r2SCAN with HSE06 band edges run on Ta2C on diamond(001) (remark: this method failed its lab check) finished: ΦBn = 3.73 eV, ΦBp = 1.57 eV
r2SCAN with HSE06's opening run on a-SiO2/largely crystalline HfO2 stack with a dipole layer of 75% Tb/25% Ca oxide (remark: a learned potential made the glass; 4f levels left out) finished: calculated band gap Eg of the slab = 4.911 eV
HSE06 + SOC run on In0.5625Ga0.4375As/In0.3125Ga0.6875As on InP(001) finished: conduction band offset of In0.3125Ga0.6875As with respect to In0.5625Ga0.4375As = 0.047 eV, valence band offset of In0.5625Ga0.4375As with respect to In0.3125Ga0.6875As = -0.059 eV, calculated energy gap of In0.5625Ga0.4375As = 0.601 eV, calculated energy gap of In0.3125Ga0.6875As = 0.589 eV
DFT (r2SCAN) run on Al replacing Ge or Si at the interface of SiO2 grown on Si0.5Ge0.5(001), 0.81×10¹⁴ per cm² (remark: an idealized interface; this method failed its lab check) finished: ΔE_seg (Si0.5Ge0.5 bulk → interface) = -0.91 eV